DFT results

With HSE06, we obtain for ZnN6 (space group #5) (uniaxially strained by +3% along [100], zero transverse strain) a calculated smallest direct gap of 5.033 eV.

With rev-vdW-DF2, we obtain for GaScAg2SSe3 (space group #1) a calculated band gap of 1.40 eV.

Calculations on lanthanum(III) selenide (space group #15) with GW (G0W0 from r²SCAN) yield a calculated band gap of 3.08 eV. In the lab, La2Se3 (I-43d) shows a band gap of 2.3 eV.

With PET-MAD-S 1.6 (machine-learned potential), we obtain for WAlLuO6 (space group #149) a volume of 11.4 Å³/atom.

With PBEsol, we obtain for AlMgCa (space group #189) a formation energy of -0.17 eV/atom.

With r2SCAN, we obtain for Sn3CdTeSSe2 (space group #38) a lowest optical phonon at the zone centre (negative if imaginary) of -69.61 cm⁻¹.

Calculations on Au2Ca3 (space group #164) with LDA yield a formation energy of -0.68 eV/atom.

Calculations on manganese(II) oxide (space group #36) with HSE12s (remark: doubtful: it relaxed to a cell whose proportions differ from the given one's by over 8%) yield a largest spin moment on one atom of 4.302 μB. In experiments on MnO (Fm-3m), the ordered moment is 4.58 μB (for Mn).

With r²SCAN+rVV10, we obtain for NiRuMoW (space group #2) a density of states within about 0.4 eV of the Fermi level of 0.589 states/eV per atom.

Calculations on AlPt2V (space group #225) with r²SCAN+rVV10 yield a formation energy of -0.70 eV/atom.

Calculations on ordered Au2AgZn0.5Cd0.5 (space group #139) (under uniaxial strain of +3% in the [110] direction) with r2SCAN yield a density of states within about 0.2 eV of the Fermi level of 0.279 states/eV per atom, an energy relative to the unstrained cell of 0.494 meV/atom and a uniaxial stress, positive in tension of 0.407 GPa.

Calculations on Al3CuNiIr (space group #99) with rev-vdW-DF2 yield a density of states within about 0.2 eV of the Fermi level of 0.243 states/eV per atom.

Calculations on PbB2SnO6 (space group #148) with r²SCAN+rVV10 yield a hole mass (harmonic mean over directions) of 1.875 m_e.

Calculations on ScPdAgZn (space group F-43m) with MACE-MPA-0 (machine-learned potential) (remark: without LO-TO splitting) yield a highest zone-center phonon frequency of 192 cm-1.

Calculations on Li2SiS3 (space group Cc) with HSE06 yield a bulk modulus of 37 GPa.

Calculations on FeSbAs (space group #31) with r2SCAN (remark: without LO-TO splitting) yield a highest zone-center phonon frequency of 311 cm-1.